Calculated properties

| Formula | Symmetry | Method | Calculated energy band gap [eV] |
|---|---|---|---|
| BaPtIn$_{2}$ | Cmcm, No. 63 | DFT-PBE | 0.00 |
| Cs$_{3}$Au$_{3}$Sb$_{2}$ | R$\bar{3}$m, No. 166 | an optimally tuned hybrid with spin-orbit coupling | 1.85 |